Simulation summary

Q: What does hybrid DFT (HSE06) give for a substitutional vanadium impurity at the silicon site (site 1 of 2) in ordered Mg<sub>0.5</sub>Zn<sub>0.5</sub>SiO<sub>3</sub> (R3, rhombohedral) (1 out of 8) (remark: doubtful)?
A: The calculated width of the largest electronic gap close to E<sub>F</sub> is 3.257 eV.

Q: What does SevenNet-l3i5 (machine-learned potential) give for the (001) surface plane of stishovite (silica) (P4<sub>2</sub>/mnm, tetragonal) (4.0 Å thick layer)?
A: The γ<sub>surf</sub> is 2.77 J m⁻².
As measured, SiO2 (amorphous) has a mean surface energy of 0.26 J/m² (296 K, total surface energy, anhydrous, heat of solution).

Q: What does vdW-DF-C09 give for O<sub>N</sub> (next to 6 Al) in ordered Sc<sub>0.25</sub>Al<sub>0.75</sub>N (Pm-3m, cubic) (doped with 6.25% oxygen) (remark: doubtful)?
A: The net spin magnetic moment per cell is 0.304 μB and the highest spin moment of any atom is 0.039 μB.

Task: estimate the HSE06@PBE result for a two-dimensional (2D) nanosheet of SnSSe (P3m1, trigonal) (2-layer slab).
Answer: conduction band minimum below the vacuum level 5.29 eV

Q: What does DFT-PBEsol give for ordered InTe<sub>0.5</sub>S<sub>0.5</sub> (Pmn2<sub>1</sub>, orthorhombic)?
A: The volume per atom is 26.9 Å³ per atom.

Q: What does optB86b-vdW give for a two-dimensional (2D) nanosheet of YCBr (C2/m, monoclinic) (1-layer-thick film)?
A: The calculated band gap E<sub>g</sub> is 0.00 eV.
In experiments on bulk YCBr (C2/m), the band gap is 0 eV (a metal, no gap).

Q: What does CHGNet 0.3.0 (machine-learned potential) give for the (11-20) surface plane of Zn<sub>3</sub>S<sub>2</sub>Se (R3m, rhombohedral) (5.8 Å thick layer)?
A: The γ<sub>surf</sub> is 0.32 J m⁻².

Q: What does rev-vdW-DF2 give for a sheet of Sn2BiSb3Te8 (Pm) (2 layers)?
A: The m<sub>h</sub>* (harmonic average over directions) is 0.370 mₑ.